Calculated properties

Within r²SCAN, N substituting for S (site 2 of 3) in Pb6S5Se (P-3m1) (1 in 15) is found to have an a-axis length of 4.211 Å, a c-axis length of 20.64 Å, a ⟨dNN⟩ (dopant site, 6-fold coordination) of 2.645 Å and a ΔV_atom/V_atom of -2.654 %.
Ge2Bi3SbSe8 (Pm) was studied in r2SCAN+rVV10, where its average nearest-neighbor distance around Bi (CN = 6) equals 2.954 Å and its average nearest-neighbor distance around Sb (CN = 6) equals 2.901 Å.
Within GGA-PBEsol, monoclinic Pt5NiGeSi2 (C2) is found to have a density of states within about 0.4 eV of the Fermi energy of 0.328 states/eV per atom.
Within r²SCAN, Ag2CoIrTe4 (P2/m) is found to have a ρ of 7.676 g/cm^3, an average nearest-neighbor distance ⟨dNN⟩ of 2.607 Å, an average nearest-neighbor distance around Ir (CN = 6) of 2.648 Å and an average nearest-neighbor distance around Co (CN = 6) of 2.582 Å.